DFT results

Crystal & Symmetry & System & Functional & Remark & Result \\
\hline
PbIn$_{2}$SnO$_{6}$ & R$\bar{3}$ & at 1.5 gigapascals & r2SCANh & - & theoretical band gap 3.05 eV \\
ScZr$_{4}$TiPb$_{4}$ & P4/m & - & HSE06 & - & bulk modulus 101 GPa \\
Ca2MgPd4Al3 & P-4m2 & - & MACE-MPA-0 (machine-learned potential) & - & shear modulus (Hill average) 19.86 GPa; Young's modulus (Hill average) 54.44 GPa; elastic constant C11 96.99 GPa; elastic constant C12 43.05 GPa; elastic constant C13 65.59 GPa; elastic constant C33 92.08 GPa \\
Mn$_{3}$FePt$_{2}$Ni$_{6}$ & Pmm2 & - & MACE-MPA-0 (machine-learned potential) & - & formation energy -0.16 eV/atom \\
BaLaNiSbO6 & Cm & - & r2SCAN & doubtful & electron effective mass 1.09 m_e \\
Mn$_{2}$CoPd & P4/mmm & - & PBEsol & - & density of states within about 0.2 eV of the Fermi level 0.619 states/eV per atom; spin polarisation near the Fermi level 58.20 %; largest spin moment on one atom 3.431 μB \\
TiMn4Mo5 & P4/mmm & - & r2SCAN & doubtful & volume 14.5 Å³/atom \\
L12 Pt3Sn & Pm-3m & - & LDA & - & reflectance at 589 nm 62.85 %; refractive index at 589 nm 4.975; extinction coefficient at 589 nm 4.227; refractive index at 193 nm 1.980; extinction coefficient at 193 nm 2.164 \\
HfAl$_{2}$F$_{8}$ & C2/m & - & LDA & - & formation energy -3.61 eV/atom \\
LuMn6Se8 & Fm-3m & +2% uniaxial strain along [111] & PET-OMat-S (machine-learned potential) & not the ground state & energy relative to the unstrained cell 1.096 meV/atom; uniaxial stress, positive in tension 0.577 GPa \\
Ga$_{6}$Al$_{2}$Se$_{5}$S$_{3}$ & P3m1 & at 3 gigapascals & evGW0@r2SCAN & - & theoretical smallest direct gap 2.829 eV \\
Mg$_{2}$VO$_{3}$ & Immm & uniaxial strain ε = +1% along [010] & HSE06 & - & longest distance from O to its first shell of neighbours 2.153 Å; mean transverse strain -0.190 % \\